DFT results

Crystal & Method & Result \\
\hline
P-6m2 WC(10-10) on P63mc MoN(10-10) & r2SCAN+rVV10 & work per unit area to separate the interface into two free surfaces 4.33 J/m2; shortest nearest-neighbor distance across the interface 2.02 Å; ΔΦ (WC relative to MoN) 1.11 eV \\
film of bcc Li(100) on tetragonal FeNi(001) & r2SCAN+rVV10 & work per unit area to separate the interface into two free surfaces 2.28 J/m2; shortest nearest-neighbor distance across the interface 2.54 Å; ΔΦ (Li relative to FeNi) -1.54 eV \\